Simulation summary

Task: estimate the r2SCAN+rVV10 result for the (0 0 1) face of GaSi2O6 (P-1).
Answer: surface energy σ 0.1 J/m^2

Q: What does r2SCAN meta-GGA give for the (0 1 0) face of HgZn2Te3 (Cc)?
A: The surface energy σ is 0.2 J/m^2.

Task: estimate the r2SCAN meta-GGA result for the (0 0 1) face of MnGaGe (P4/nmm).
Answer: surface energy σ 1.1 J/m^2

Q: What does r2SCAN meta-GGA give for the (0 0 1) face of ZrNbGa (I4/mmm)?
A: The surface energy σ is 1.6 J/m^2.